First-principles data

Q: What does rVV10 give for TlVF6 (R-3m, rhombohedral)?
A: The θD from the mean sound velocity is 184.0 K.

Task: estimate the PBEsol result for InAl2BSb4 (R3m).
Answer: θD from the mean sound velocity 255.4 K